| Compound | Space group | Functional | Electronic density of states near the Fermi level (within about 0.4 eV) [states/eV per atom] |
|---|---|---|---|
| NbWS4 | P2/m, #10 | LDA | 0.462 |